Calculations on Ga1 O1 P1 S2 Se1 (space group #1) with LDA yield an energy of mixing from GaPOS3 and GaPOSe3 in the P1 structure of 0.392 meV/atom.